DFT results

| compound | symmetry | case | method | remark | net spin moment of the cell [μB] | largest spin moment on one atom [μB] |
|---|---|---|---|---|---|---|
| TiSn3S8 | P3m1 | Cl substituting for S (site 7 of 8), 1 in 24 | DFT-LDA | doubtful | 0.000 | 0.000 |
| nickel(II) tungstate | P2/c | H on the O site (next to 1 Ni and 2 W), 6.25% H | r2SCAN meta-GGA | not the ground state | 7 | 1.635 |
| magnesium telluride | R3m | As on the Te site (site 1 of 3), 1 in 21 | DFT (PBEsol) | doubtful | 0.263 | 0.073 |
| chalcopyrite silver gallium telluride | - | Se on the Ga site, 1 in 8 | DFT (PBEsol) | - | 0.989 | 0.181 |